Computed values

[PBEsol on rescaled r2SCAN geometries] OsAl (Pm-3m), Ar trapped at a vacancy of Os, Ar next to 8 Al and 6 Os (remark: not checked against measurements; the small cell strains the interstitial, raising its energy): binding energy Eb between the vacancy and the Ar interstitial (zero-point vibrations omitted, positive if binding is favourable) = 6.46 eV, trapping energy of interstitial argon at the vacancy (positive if trapping is favourable, including r2SCAN zero-point energy) = 6.48 eV